Calculated properties

HSE06 run on rutile GeO2 in P42/mnm, interstitial Mg, charge +2 finished: distance from Mg to O (the 2 nearest O) = 1.84 Å, stretching force constant between Mg and O (the 2 nearest O) = 14.4 eV/Å², distance from Mg to O (the 3rd to 6th nearest O) = 2.03 Å, stretching force constant between Mg and O (the 3rd to 6th nearest O) = 3.3 eV/Å²